DFT results

Formula & Space group & Method & Result \\
\hline
double perovskite La$_2$ZnRhO$_6$ & - & DFT (r2SCAN) & on-site magnetic moment m_Rh 0.52 Bohr magnetons \\
Fe5NiPt6 & Cmmm & DFT (r2SCAN) & on-site magnetic moment m_Ni 0.90 Bohr magnetons \\
K$_3$NpTi$_2$Te$_6$ & C2/m & r²SCAN+rVV10 & on-site magnetic moment m_Np 3.79 Bohr magnetons; on-site magnetic moment m_Ti 0.99 Bohr magnetons \\
Fe6PdPt & Cmmm & DFT (r2SCAN) & on-site magnetic moment m_Pd 0.43 Bohr magnetons; on-site magnetic moment m_Pt 0.50 Bohr magnetons \\
RbCaUBr6 & P-31c & r²SCAN+U & on-site magnetic moment m_U 2.79 Bohr magnetons \\
LiMoP2O7 & P21 & r²SCAN+U & on-site magnetic moment m_Mo 1.77 Bohr magnetons \\
Y3InN & P63/mmc & DFT (r2SCAN) & on-site magnetic moment m_Y 0.10 Bohr magnetons; on-site magnetic moment m_In -0.06 Bohr magnetons \\
bonattite (CuSO$_4$·3H$_2$O) & - & r²SCAN+rVV10 & on-site magnetic moment m_Cu 0.74 Bohr magnetons \\
Y$_3$MnGa$_3$ & C2/m & DFT (r2SCAN) & on-site magnetic moment m_Mn 3.76 Bohr magnetons \\
NaNp$_2$F$_8$ & C2/m & r²SCAN+U & on-site magnetic moment m_Np 3.01 Bohr magnetons \\
hexagonal Laves phase MgCo$_2$ & - & DFT (r2SCAN) & on-site magnetic moment m_Mg -0.10 Bohr magnetons \\
Eu$_3$NbO$_6$ & P2$_1$/c & DFT (r2SCAN) & on-site magnetic moment m_Nb 0.04 Bohr magnetons \\